crystal; system; theory; remark; net Mo growth per cycle (400 °C) [atoms/nm²]; net Si growth per cycle (400 °C) [atoms/nm²]
thermal ALD of MoSi2 on Mo/Si-terminated tetragonal MoSi2(110) from Mo(C6H6)2, then Si2Cl6, then H2; doses: 10 Pa for 2 s then 100 Pa for 10 s then 100 Pa for 10 s, with 5 s purges; a mean-field microkinetic model on rev-vdW-DF2 (worse than guessing on published processes); "this model missed its lab check; the model has no sink for the precursor's carbon, so any that stays limits growth; some by-products' volatility is assumed; no growth of MoSi2, with solid C favoured; that may be false, as this functional puts deposition too far uphill; a gap in growth may be false, as a full layer can jam in the model"; 0.00; 0.00